InSbS3 [Pnma], V on In's site by r2SCAN+rVV10 with HSE06 band edges => transition level above valence band (+2/+1) 0.57 eV, transition level below conduction band (+2/+1) 1.57 eV, transition level above valence band (+1/0) 0.74 eV, transition level below conduction band (+1/0) 1.39 eV, transition level above valence band (0/-1) 1.54 eV, transition level below conduction band (0/-1) 0.59 eV
LiZn(CO3)(OH) [Pmn21], interstitial Zn by DFT-HSE06 (remark: further charges may be stable) => transition level above valence band (+2/0) 3.66 eV, transition level below conduction band (+2/0) 2.26 eV, transition level above valence band (0/-2) 5.26 eV, transition level below conduction band (0/-2) 0.67 eV
hexagonal Y<sub>2</sub>O<sub>2</sub>S, Y<sub>i</sub> by DFT-HSE06 => transition level above valence band (+3/+2) 2.49 eV, transition level below conduction band (+3/+2) 1.65 eV, transition level above valence band (+2/+1) 2.81 eV, transition level below conduction band (+2/+1) 1.33 eV, transition level above valence band (+1/0) 3.83 eV, transition level below conduction band (+1/0) 0.31 eV
Ag2HgGeSeS3 [Cm], Se vacancy by DD-RSH-CAM (remark: further charges may be stable) => transition level above valence band (+2/0) 0.84 eV, transition level below conduction band (+2/0) 0.49 eV
HgCdTe2 [P3m1], La on Hg's site by r2SCAN+rVV10 with HSE06 band edges => transition level above valence band (+1/0) 0.61 eV, transition level below conduction band (+1/0) 0.00 eV
BiBaBS<sub>4</sub> [C2/m], N<sub>S</sub>, crystallographic position 8j, x/a = 0.14, y/b = 0.25, z/c = 0.57 by r2SCAN with HSE06 band edges (remark: further charges may be stable) => transition level above valence band (+1/-1) 0.84 eV, transition level below conduction band (+1/-1) 1.95 eV
K2LiInAs2 [Cmce], Mg on In's site by DFT-HSE06 => transition level above valence band (0/-1) 0.07 eV, transition level below conduction band (0/-1) 1.35 eV
monoclinic ZrO<sub>2</sub> [P2<sub>1</sub>/c], Ge<sub>Zr</sub>-Ta<sub>Zr</sub> by PBE0 => transition level above valence band (+2/+1) 0.70 eV, transition level above valence band (+1/-1) 3.97 eV
KGeO<sub>5</sub>P [Pna2<sub>1</sub>], Va<sub>O</sub>, at (0.23, 0.55, 0.69), Wyckoff 4a by r2SCAN with HSE06 band edges => transition level above valence band (+2/0) 3.02 eV, transition level below conduction band (+2/0) 2.62 eV, transition level above valence band (0/-1) 4.40 eV, transition level below conduction band (0/-1) 1.24 eV, transition level above valence band (-1/-2) 4.63 eV, transition level below conduction band (-1/-2) 1.01 eV
ZnSrO<sub>2</sub> [Pnma], Va<sub>O</sub>, 4c site (0.05, 0.25, 0.74) by DFT-HSE06 (remark: further charges may be stable) => transition level above valence band (+2/+1) 2.28 eV, transition level below conduction band (+2/+1) 1.55 eV, transition level above valence band (+1/0) 2.51 eV, transition level below conduction band (+1/0) 1.32 eV
ordered In<sub>0.5</sub>Al<sub>0.5</sub>P [P-4m2], P<sub>In</sub> by DD-RSH-CAM => transition level above valence band (-1/-2) 2.26 eV, transition level below conduction band (-1/-2) 0.12 eV
MgZnTeSe [R3m], Li on Mg's site by DFT-HSE06 => transition level above valence band (0/-1) 0.11 eV, transition level below conduction band (0/-1) 2.43 eV